Q: What does r2SCAN give for Sr2ZnS3 (space group Pnma)?
A: The formation energy is -1.94 eV per atom.